* BBB adsorbed on the Al-terminated RuAl(100) surface: rev-vdW-DF2 shortest adsorbate-to-substrate B–Al bond distance 2.15 Å, shortest adsorbate-to-substrate B–Ru bond distance 2.37 Å, d_B–B of the adsorbed species 1.59 Å
* BN/γ-TiAl(110) (Al-terminated): rev-vdW-DF2 shortest adsorbate-to-substrate B–Al bond distance 2.17 Å, shortest adsorbate-to-substrate B–Ti bond distance 2.23 Å, shortest adsorbate-to-substrate N–Al bond distance 1.89 Å, shortest adsorbate-to-substrate N–Ti bond distance 2.32 Å, length of the B–N bond in the adsorbed state 1.40 Å